HSE06 predicts that tetragonal SnZr₂ (space group P4/nmm, #129) (keeping the Zr₂Ge lattice) has a density of states within about 0.2 eV of the Fermi level of 0.480 states/eV per atom.
r2SCAN gives trigonal S₅SnTeV₂ (space group P3m1, #156) ((0001) biaxial strain, ε = +1.5%) a magnetic moment of 0.22 μB per atom.